DFT results

[r2SCAN] O6 Os2 Sc1 (P4₂/mnm): magnetic moment per atom = 0.00 μB/atom
[r2SCAN] Ge3 Ni5 (C2/c): magnetic moment per atom = 0.00 μB/atom
[PBE] Na2 O6 V3 (C2/m): magnetic moment per atom = 0.09 μB/atom
[r2SCAN] rhombohedral CsGeCl3 (R3m): magnetic moment per atom = 0.00 μB/atom
[r2SCAN] Li3 Mg2 O6 Os1 (Fddd): magnetic moment per atom = 0.00 μB/atom
[r2SCAN+rVV10] calcium niobium oxynitride (I2₁2₁2₁): magnetic moment per atom = 0.00 μB/atom
[r2SCAN+rVV10] O3 Pt2 Tl1 (R3̄m): magnetic moment per atom = 0.00 μB/atom
[PBE] Au1 P1 Se3 Tl1 (C2/m): magnetic moment per atom = 0.00 μB/atom
[r2SCAN+U] F6 Fe2 Ni1 O1 (Cc): magnetic moment per atom = 0.00 μB/atom
[HSE06] iron(III) oxide (Cmc2₁): magnetic moment per atom = 0.00 μB/atom; vs expt.: Fe2O3 (maghemite (γ)): saturation moment per atom 0.476 μB (0 K)
[HSE06] fluorite-type tin dioxide: magnetic moment per atom = 0.00 μB/atom
[r2SCAN+U] Be1 O6 V2 (Ama2): magnetic moment per atom = 0.00 μB/atom
[r2SCAN] Mn1 N2 Re1 (P6₃/mmc): magnetic moment per atom = 0.00 μB/atom
[PBE] thorium monotelluride (Fm3̄m): magnetic moment per atom = 0.00 μB/atom
[HSE06] copper(III) fluoride (R3̄c): magnetic moment per atom = 0.00 μB/atom
[r2SCAN] Mn2Rh4AlGe (P4/nmm): magnetic moment per atom = 1.15 μB/atom